{"compound": "molybdenum", "space_group": "Im-3m, cubic", "system": "Mg_Mo-C_i pair, 108-site supercell, pair separation 3.50 Å, 2 common host neighbors, C coordinated by 6 Mo", "method": "r2SCAN", "d_min(C-Mo) [Å]": 1.95}
{"compound": "interstitial O near the Si(001)/Si2N2O interface", "system": "8.2 Å into the Si from interface 1, bonded to 2 Si at charge 0, Fermi level at the VBM of Si, against O2 molecules", "method": "HISS", "remark": "one site in one model; not checked against measurements", "formation energy (q = 0) [eV]": -2.96}
{"compound": "hafnium(IV) oxide", "space_group": "P4_2/nmc, tetragonal", "system": "Sr(Hf) center", "method": "DD-RSH-CAM", "remark": "this charge state isn't settled", "minimum Sr–O interatomic distance in charge state 0 [Å]": 2.34, "off-center displacement of Sr (charge state 0) [Å]": 0.09, "minimum Sr–O interatomic distance in charge state -2 [Å]": 2.37, "off-center displacement of Sr (charge state -2) [Å]": 0.03}
{"compound": "gas-phase oxidative addition Ru(PhEt) + HF → RuH(PhEt)F", "system": "PhEt: ethylbenzene", "method": "transition-state theory with Eckart tunneling on ωB97M-V//ωB97X-D3(BJ) (ωB97X-V for some structures)", "remark": "this method missed its lab check on rates; needs a change of spin, so may be far slower; may be far slower at low pressure; a path in another spin may be far faster", "common logarithm of the high-pressure-limit reaction probability per collision at 100 °C on the triplet potential energy surface": -7.6, "common logarithm of the high-pressure-limit reaction probability per collision at 200 °C on the triplet potential energy surface": -6.7, "common logarithm of the high-pressure-limit reaction probability per collision at 300 °C on the triplet potential energy surface": -6.1, "common logarithm of the high-pressure-limit reaction probability per collision at 400 °C on the triplet potential energy surface": -5.7}
{"compound": "Cs adatom on freestanding 1H-MoS2 (monolayer) with one Mo atom substituted by Re", "method": "rev-vdW-DF2 on r²SCAN+rVV10 geometries", "remark": "the same calculation in r2SCAN+rVV10 missed its lab check", "−ΔE_ads at the most stable site, relative to the free atom [eV]": 1.87, "saddle-point energy for permeation relative to the free atom [eV]": 11.06, "energy relative to an adatom on the pristine sheet at its deepest site [eV]": -0.02, "transition-state energy of through-layer migration, adatom on the pristine layer as reference [eV]": 12.91}
{"compound": "Ga vacancy near the Al2SiO5/GaN(0001) interface", "system": "d = 0.8 Å from interface 1 into GaN, (0001) Ga-face of GaN abutting Al2SiO5, NN: 3 N + 1 O", "method": "HSE06", "remark": "one site in one model; the defect moves or rebonds away from this site", "net spin magnetic moment in charge state +2 [μ_B]": 1, "shortest distance between N atoms on opposite sides of the vacancy, charge state +2 [Å]": 1.17, "maximum on-site spin moment from Hirshfeld partitioning, on N, charge state +2 [μ_B]": 0.57}
{"compound": "the reaction Ru(acac)2(CO)2* → Ru(CH3C(O)CHC(CH2)O)(acac)(CO)2* + H* on Ru(0001) precovered with 13.2 Al per nm²", "system": "1.59 nm² cell, acac: acetylacetonate", "method": "r²SCAN+rVV10//rev-vdW-DF2", "remark": "the same calculation in rev-vdW-DF2 missed its lab check on clean surfaces' barriers; the surface itself rearranges; the search may have missed a lower arrangement of the layer", "activation energy from the adsorbed reactant [eV]": 1.59}
{"compound": "non-crystalline In–Ga–Zn oxide with [In]:[Ga]:[Zn] = 2:3:1", "system": "O atom (bonded to 2 In and 1 Ga; 2.75 Å from the defect) at an O vacancy with one H 2.9 Å away (charge -1; as H on metal; the missing O was bonded to 2 In and 2 Ga; the metals nearest to the vacant site are Zn at 0.9 Å, In at 2.2 Å, In at 2.4 Å, Ga at 2.6 Å and Zn at 3.4 Å)", "method": "r2SCAN", "remark": "such values missed their lab check; a learned potential made the glass; metals trap two of the electrons, and in HSE06 such forms are almost never as stable as charge +1", "¹⁷O C_Q [MHz]": 4.35, "EFG asymmetry parameter η": 0.31}
{"compound": "beta-gallium sesquioxide", "system": "Ni(Ga) center, octahedrally coordinated Ga site, charge state +1, 1×10²⁰ defects per cm³, relaxation time approximation at 300 K, excluding scattering by free carriers", "method": "HSE06 (partly with r²SCAN force constants) + T-matrix and Boltzmann transport", "remark": "the same calculation in r2SCAN missed its lab check on dopants that give free carriers; the defect's scattering is probably a little low; the change in the bonds probably reaches beyond the atoms calculated", "ν at 50% cumulative κL [THz]": 2.2, "Λph at 50% cumulative κph [nm]": 76}
{"compound": "non-crystalline In–Ga–Zn oxide with [In]:[Ga]:[Zn] = 2:1:2", "system": "Ga atom (bonded to 4 O; 3.42 Å from the defect) at an O vacancy (charge +2; the missing O was bonded to 2 In and 1 Zn; nearest metals In at 2.3 Å, Zn at 2.6 Å, Zn at 2.8 Å, In at 2.9 Å and Zn at 3.2 Å)", "method": "LAK on r²SCAN geometries", "remark": "such values missed their lab check; a learned potential made the glass", "⁷¹Ga QCC (C_Q) [MHz]": 18.5}
{"compound": "amorphous LaAlO3", "system": "reaction Al-O + H2O → Al-OH + H-O of one molecule with one Al-O bond, at one 1.71 Å bond picked for a low transition state, with the attacked Al bonded to 4 O, and the leaving O to 1 Al and 2 La at angles of 128° and 130° to the bond", "method": "PBE0-D3(BJ) on r²SCAN+rVV10 geometries", "remark": "barely checked against measurements; a learned potential made the glass; other bonds change too; probably about 0.2 eV too low, to judge by coupled cluster on molecules; the search is unsure in glasses with a metal; includes the molecule's move from another atom, where it may react more easily; the attacked bond doesn't fully break", "transition-state energy above the molecule's lowest state beside the bond [eV]": 0.28}
{"compound": "Ge(100)-(2×1) with 0.5 ML OH and 0.5 ML H (one of each on every dimer, OH all on one side of the row)", "system": "band of the Hf-N stretch of N bonded to two C and Hf (mixed with the rock of CH3 bonded to N; symmetric N-C stretch of CH3 bonded to N; 2 modes per cell) at the reacting site after the step O-H* + Hf(NMe2)4 → O-Hf(NMe2)3* + HNMe2, A_cell = 1.3 nm²", "method": "rev-vdW-DF2", "remark": "not checked against measurements; the product may have lower forms", "integrated IR absorption intensity per cell, polarised along the surface normal [km/mol]": 8.9}
{"compound": "the gas-phase dissociation GaCl2(hfac) → GaCl2 + hfac", "system": "hfac: hexafluoroacetylacetonato", "method": "PBE0-D3(BJ)//ωB97X-D3(BJ)", "remark": "not checked against measurements", "bond dissociation energy (BDE) at 0 K [eV]": 4.30}
{"compound": "diamond cubic elemental silicon", "system": "Na(i)–Pt(Si) complex, charge 0, spin 1/2, about C1 symmetry, nucleus: Si with 1 Pt at 2.32 Å and 3 Si at 2.33 to 2.38 Å, 2.32 Å from the atom with the most spin", "method": "DD-PBE0 on HSE06 geometries", "remark": "the ground state is unsure", "net spin within the atom's Voronoi cell [electrons]": 0.102}
{"compound": "bare TiN(100)", "system": "ordered monolayer of the sulfonic acid C8H18O3S (R-SO3H → RSO3* + ½ H2, R = octyl), 3.74 molecules per nm², 1 per cell", "method": "optB88-vdW on rev-vdW-DF2 geometries", "remark": "not checked against measurements", "average reaction energy per adsorbate (uncoated surface and gas as reference, negative = favourable) [eV]": -3.64}
{"compound": "the reaction Al(N(CH3)2)2(EtCp)* → Al(N(CH3)2)2* + (EtCp)* on Al-terminated Ni2Al3(10-11)", "method": "optB88-vdW//rev-vdW-DF2", "remark": "the same calculation in rev-vdW-DF2 missed its lab check", "ETS relative to the gas-phase reactant [eV]": -2.89}